compound	symmetry	system	method	remark	result
ordered Mo0.75W0.25S2	#25	+1.6% biaxial strain in (010), no Poisson relaxation	GFN1-xTB (tight binding)	doubtful: it relaxed to a cell whose proportions differ from the given one's by over 8%	harmonic average of the effective mass of holes over crystal directions 0.910 m₀; E_strain 5.583 meV atom⁻¹; mean in-plane stress (negative in compression) 3.076 GPa
ZrTa3Nb4N8	#156	-0.5% (0001) biaxial strain	DFT (r2SCAN)	-	cell volume per atom 10.7 A^3/atom